First-principles data

1. rock-salt magnesium monosulfide, Li at the Mg position (Li_Mg): r2SCAN, against HSE06's band edges deepest defect level measured from the nearest band edge 0.38 eV, acceptor ionization energy ΔE_A from the valence band edge 0.38 eV
2. ordered CdTe₀.₅Se₀.₂₅S₀.₂₅ in I4̄2m, No. 121, interstitial H (Hᵢ): r2SCAN+rVV10, against HSE06's band edges deepest defect level measured from the nearest band edge 0.05 eV, donor energy level below the bottom of the conduction band 0.05 eV, acceptor ionization energy ΔE_A from the valence band edge 1.33 eV, formation energy of H_i⁺ at the VBM 0.49 eV
3. Rb6HgSe4 in P63mc, As on Se's site: r2SCAN+rVV10, against HSE06's band edges deepest defect level measured from the nearest band edge 0.92 eV, donor energy level below the bottom of the conduction band 1.27 eV, dopant acceptor level above the VBM 1.39 eV
4. Nd₂SrSe₄ in I4̄2d, No. 122, As at the Se position (As_Se): r2SCAN+rVV10, against HSE06's band edges (remark: 4f levels left out) deepest defect level measured from the nearest band edge 0.98 eV, donor energy level below the bottom of the conduction band 1.54 eV, dopant acceptor level above the VBM 0.98 eV
5. alpha-trisilicon tetranitride, Mg at the Si position (Mg_Si): r2SCAN, against HSE06's band edges deepest defect level measured from the nearest band edge 1.91 eV, defect emission peak energy 3.41 eV, classical capture barrier 3.55 eV
6. ordered In₀.₅Al₀.₅N in Pmc2₁, No. 26, interstitial Co (Coᵢ): r2SCAN, against HSE06's band edges deepest defect level measured from the nearest band edge 1.06 eV
7. Cu₂SiTe₃ in Cc, No. 9, interstitial C (Cᵢ): a hydrogen-like model (on r2SCAN+rVV10's band mass) (remark: a hydrogen-like estimate) deepest defect level measured from the nearest band edge 0.11 eV
8. β-triboron silicide, Al at the Si position (Al_Si): r2SCAN, against HSE06's band edges deepest defect level measured from the nearest band edge 1.02 eV, dopant acceptor level above the VBM 1.16 eV